vdW-DF2 run on half-Heusler MnRhSb, (110) surface, 10.6 Å film finished: DOS within ~0.2 eV of EF = 0.687 states/eV per atom, spin polarization near the Fermi level = 0.46 %, largest on-site spin moment = 3.733 μ_B
GGA-PBEsol run on monoclinic Co₂Pt₅Ni₃ (space group C2/m), (100) surface, 4.1 Å film finished: DOS within ~0.2 eV of EF = 1.462 states/eV per atom, spin polarization near the Fermi level = -68.18 %, largest on-site spin moment = 2.103 μ_B
r2SCAN+SOC run on hexagonal La₃ZnAl₃Si₂ (space group P6̄2m) finished: DOS within ~0.2 eV of EF = 0.342 states/eV per atom
HSE run on BaCaZn (space group P4/nmm) finished: DOS within ~0.2 eV of EF = 0.813 states/eV per atom
GGA-PBEsol run on Sr3In2Sn2 (space group Immm), (010) surface, 9.8 Å film finished: DOS within ~0.2 eV of EF = 0.561 states/eV per atom
HSE run on cubic Ba₂Sr₆Au (space group Fm3̄m) (remark: doubtful) finished: DOS within ~0.2 eV of EF = 1.057 states/eV per atom
GGA-PBEsol run on rhombohedral Cu₄Al₃ (space group R3m), (112̄0) surface, 5.4 Å film finished: DOS within ~0.2 eV of EF = 0.426 states/eV per atom
rev-vdW-DF2 run on hexagonal Hf₂PbC (space group P6₃/mmc), (112̄0) surface, 6.7 Å film finished: DOS within ~0.2 eV of EF = 0.610 states/eV per atom
HSE run on Ca3Mg4La (space group P4/mmm), (110) surface, 8.3 Å film (remark: doubtful) finished: DOS within ~0.2 eV of EF = 0.892 states/eV per atom
r2SCAN+D3(BJ)+SOC run on tetragonal HfZr₂C₃ (space group I4/mmm), (001) surface, 13.9 Å film finished: DOS within ~0.2 eV of EF = 0.122 states/eV per atom
rev-vdW-DF2 run on Ca4PdIn (space group C2/c), (001) surface, 11.2 Å film finished: DOS within ~0.2 eV of EF = 0.636 states/eV per atom
r2SCAN+SOC run on SrAg2Al2 (space group I4/mmm) finished: DOS within ~0.2 eV of EF = 0.458 states/eV per atom